3C-SiC (F-43m), vanadium incorporated on the C sublattice, net charge +3, off-centre V in the optimised geometry, akin to an interstitial with an adjacent vacancy, scattering by mobile carriers omitted
functional: r²SCAN + T-matrix and Boltzmann transport
remark: this method missed its lab check on dopants that give free carriers; the defect's scattering is probably a little low; may not be converged in the phonon mesh
threshold defect concentration (10% decrease in lattice thermal conductivity κ_lat, 300 K): 2.1e+18 per cm³
threshold defect concentration (50% decrease in lattice thermal conductivity κ_lat, 300 K): 3.6e+19 per cm³